Calculated properties

| compound | case | functional | remark | ΔE‡ relative to the separated reactants [eV] | ΔETS, inhibited minus uninhibited surface, each at its best site [eV] |
|---|---|---|---|---|---|
| clean TiN (100) facet | reaction W(CO)6 → W(CO)5* + CO* at a full inhibitor layer of aniline (bound by aniline → C6H6N* + ½ H2; 4.5 per nm²), 1.78 nm² cell | rev-vdW-DF2//r²SCAN+rVV10 | not checked against measurements; an unconfirmed saddle | 2.18 | 2.79 |